DFT results

[hybrid DFT (HSE06)] Zr0.5Hf0.5SiO4 (I41/amd, no. 141), random mixed crystal: conduction band edge near k = (0.53, 0.43, 0.47) relative to the VBM = 6.63 eV, conduction band edge near k = (0.3, 0.3, 0.37) relative to the VBM = 6.73 eV, conduction band edge near k = (0, 0, 0.16) relative to the VBM = 6.94 eV